Simulation summary

Crystal  Space group  Case  Theory  Remark  Result
TiSiO4  F-43m  -  AM05  -  lowest optical-branch frequency at the BZ center (negative for an imaginary mode) -46.08 1/cm
AgAlCl4  P-42c  -  DFT (PBE)  -  lowest optical-branch frequency at the BZ center (negative for an imaginary mode) 16.39 1/cm
magnesium germanium nitride (MgGeN2)  P3m1  -  MACE-MPA-0 (machine-learned potential)  -  lowest optical-branch frequency at the BZ center (negative for an imaginary mode) 151.0 1/cm
HfSnO4  P-4m2  -  DFT (PBE)  -  lowest optical-branch frequency at the BZ center (negative for an imaginary mode) 40.96 1/cm
trigonal tellurium  P3_121  (10-10) in-plane biaxial strain of -0.75%  DFT (PBE)  -  lowest optical-branch frequency at the BZ center (negative for an imaginary mode) 81.43 1/cm
GeSi3O8  Cmmm  +3% biaxial strain in the (010) plane  PET-MAD-S 1.6 (machine-learned potential)  -  lowest optical-branch frequency at the BZ center (negative for an imaginary mode) 234.4 1/cm
ScYAl2N4  Pm  -  PET-OMat-S (machine-learned potential)  -  lowest optical-branch frequency at the BZ center (negative for an imaginary mode) 127.5 1/cm
GaAlSeO6  P-42_1m  -  DFT (PBE)  -  lowest optical-branch frequency at the BZ center (negative for an imaginary mode) 127.1 1/cm
ordered AlSb0.75As0.25  Amm2  under biaxial strain of +1.6% in the (001) plane, other dimensions fixed  DFT (PBE)  -  lowest optical-branch frequency at the BZ center (negative for an imaginary mode) 54.57 1/cm
ordered Sn0.25Si0.75  P3m1  -  PET-MAD-S 1.6 (machine-learned potential)  -  lowest optical-branch frequency at the BZ center (negative for an imaginary mode) 49.48 1/cm
ordered Si0.5Ge0.25Sn0.25  P3m1  under 4 GPa pressure  LDA+SOC  -  lowest optical-branch frequency at the BZ center (negative for an imaginary mode) 43.36 1/cm
CoNiAl2  P4/mmm  (100) in-plane biaxial strain of -1.2%  DFT-LDA  -  lowest optical-branch frequency at the BZ center (negative for an imaginary mode) 195.4 1/cm
ordered Cd0.5Hg0.5S  P3m1  -  SevenNet-l3i5 (machine-learned potential)  -  lowest optical-branch frequency at the BZ center (negative for an imaginary mode) 32.49 1/cm
Sc3AlN4  P4/mmm  +2.4% uniaxial strain along [110]  PET-OMAD-S+D3(BJ) (machine-learned potential)  -  lowest optical-branch frequency at the BZ center (negative for an imaginary mode) -96.93 1/cm
ordered CdTe0.25S0.75  P-43m  -  Stillinger-Weber (force field)  -  lowest optical-branch frequency at the BZ center (negative for an imaginary mode) 103.0 1/cm
SnSiGe2  P-4m2  -  DFT (PBEsol)  -  lowest optical-branch frequency at the BZ center (negative for an imaginary mode) 42.61 1/cm
Hf2Si2PBr  P4mm  -  DFT (PBE)  -  lowest optical-branch frequency at the BZ center (negative for an imaginary mode) 88.88 1/cm
hexagonal close-packed rhenium  -  (0001) in-plane biaxial strain of +0.75%  EAM (force field)  -  lowest optical-branch frequency at the BZ center (negative for an imaginary mode) 129.2 1/cm
Mg2SnSiN4  I-4  -  PET-OMAD-S+D3(BJ) (machine-learned potential)  -  lowest optical-branch frequency at the BZ center (negative for an imaginary mode) 218.3 1/cm
HfTa4C5  C2/m  -  PET-MAD-S 1.6 (machine-learned potential)  -  lowest optical-branch frequency at the BZ center (negative for an imaginary mode) 80.86 1/cm
CoNiTe2  P-3m1  uniaxial strain ε = +2% along [0001]  SevenNet-l3i5 (machine-learned potential)  -  lowest optical-branch frequency at the BZ center (negative for an imaginary mode) 22.05 1/cm
MgCd3Mn4O8  P3m1  -  CHGNet 0.3.0 (machine-learned potential)  not the ground state  lowest optical-branch frequency at the BZ center (negative for an imaginary mode) 57.47 1/cm
ScAl2N3  P63mc  +2.25% shear strain between [1-100] and [11-20]  DFT (PBEsol)  -  lowest optical-branch frequency at the BZ center (negative for an imaginary mode) 74.25 1/cm; one-third of the trace of the high-frequency dielectric tensor 5.553; polarization-averaged long-wavelength refractive index 2.357
molybdenum diselenide (MoSe2)  -  freestanding sheet, uniaxial ΔL/L_0 = -1.2% along the in-plane direction orthogonal to a shortest lattice vector  DFT-LDA  -  lowest optical-branch frequency at the BZ center (negative for an imaginary mode) 170.9 1/cm